First-principles data

We ran HSE06@PBE on the (111) surface of Li2O (space group Fm-3m) (7.9 Å film) and found that its E_vac − E_VBM is 5.20 eV.

We ran LAK on Al substituting for Ga (site 2 of 2) in ZrGa3 (space group I4/mmm) (16.7% Al) and found that its density of electronic states g(E) within roughly 0.4 eV on either side of the Fermi level is 0.285 states/eV per atom.

When the AlInAsSb (112̄0) surface (space group #156) (8.5 Å thick) is calculated with DFT (PBE) (remark: doubtful: it includes the strain energy of another functional's geometry), the specific surface energy is 0.28 J m-2.

When Sn₃Si₄Ge₇ (space group #8) is calculated with MACE-MPA-0 (machine-learned potential), the bulk elastic modulus is 61 GPa.

When MgCaS₂ (space group #166) is calculated with DFT (PBE), the length of lattice vector a is 3.872 angstrom, the unit cell dimension c is 18.94 angstrom, the density ρ is 2.603 g/cm3, the mean NN distance is 2.700 angstrom and the minimum interatomic distance is 2.662 angstrom.

We ran PET-MAD-S 1.6+D3(BJ) (machine-learned potential) on the In₂TeS (100) surface (space group #31) (4.2 Å thick) and found that its specific surface energy is 0.28 J m-2.

We ran PBE+D3 on a substitutional zinc impurity at the boron site in AlBAs₂ (space group #160) (1 out of 7) and found that its substitutional energy is -1.30 eV.

Experiment gives undoped AlP (F-43m) a band gap of 2.45 eV (300 K). When a neutral aluminum interstitial in zinc-blende AlP (space group #216) (32-atom supercell) is calculated with HSE06 hybrid DFT, the calculated width of the largest electronic gap close to E_F is 1.947 eV and the calculated occupied-unoccupied gap is 0.000 eV.